crystal  space group  system  functional  remark  result
LaNi2AsN  Cmcm  +3% shear strain between [001] and [010]  r2SCAN  -  electronic DOS in a window of about ±0.2 eV centered on the Fermi energy 0.665 states/eV per atom; ΔE vs. the undeformed cell 3.037 meV atom⁻¹; σ_shear 2.217 GPa
Ti3S4Se2  P3m1  -  vdW-DF2  -  electronic DOS in a window of about ±0.2 eV centered on the Fermi energy 0.452 states/eV per atom
Zn2ScPd3  No. 123  -  BEEF-vdW  -  electronic DOS in a window of about ±0.2 eV centered on the Fermi energy 0.329 states/eV per atom
rock-salt ZrN  Fm-3m  +1.5% shear strain between [001] and [110]  MN15-L  -  electronic DOS in a window of about ±0.2 eV centered on the Fermi energy 0.316 states/eV per atom; mean Fermi velocity ⟨v_F⟩ 10.67 10⁵ m/s
Sc3Pd2Hg  P4/mmm  on the lattice of Sc3Cu2Hg  BEEF-vdW  doubtful  electronic DOS in a window of about ±0.2 eV centered on the Fermi energy 0.886 states/eV per atom
VReFe4  No. 216  (001) plane strained biaxially by +1%  LDA  -  electronic DOS in a window of about ±0.2 eV centered on the Fermi energy 1.314 states/eV per atom; near-E_F spin polarization 27.53 %; largest atomic spin magnetic moment 0.849 μ_B; magnetocrystalline anisotropy energy (positive for an easy axis) 0.004 meV atom⁻¹; volumetric magnetocrystalline anisotropy K_mc (positive for easy axis, negative for easy plane) 0.051 MJ/m³; orbital moment of the most magnetic element 0.023 μ_B
Hf2ZrSe4Te2  No. 8  8 GPa  r2SCAN+D3(BJ)  -  electronic DOS in a window of about ±0.2 eV centered on the Fermi energy 0.173 states/eV per atom
LaHg2Zn  No. 225  -  LDA  doubtful  electronic DOS in a window of about ±0.2 eV centered on the Fermi energy 0.341 states/eV per atom; mean Fermi velocity ⟨v_F⟩ 10.54 10⁵ m/s
Ti3NbFe2  No. 123  -  PBEsol  -  electronic DOS in a window of about ±0.2 eV centered on the Fermi energy 0.657 states/eV per atom; modulus of rigidity (Hill average) 69.23 GPa; Young's modulus (Voigt–Reuss–Hill average) 184.2 GPa; single-crystal elastic constant C11 338.7 GPa; single-crystal elastic constant C12 99.88 GPa; single-crystal elastic constant C13 128.5 GPa
Mg3YLu2Ir2Au  Amm2  -  r2SCAN  -  electronic DOS in a window of about ±0.2 eV centered on the Fermi energy 0.533 states/eV per atom
Cu6Sn2BiSb  P-6m2  -  rSCAN  doubtful: the k-mesh, or the interpolation on it, may be too coarse  electronic DOS in a window of about ±0.2 eV centered on the Fermi energy 0.312 states/eV per atom
CrFeIr2  No. 47  -  TM  doubtful: it relaxed to a cell whose proportions differ from the given one's by over 8%  electronic DOS in a window of about ±0.2 eV centered on the Fermi energy 0.890 states/eV per atom; mean Fermi velocity ⟨v_F⟩ 3.464 10⁵ m/s; near-E_F spin polarization -9.44 %; largest atomic spin magnetic moment 2.640 μ_B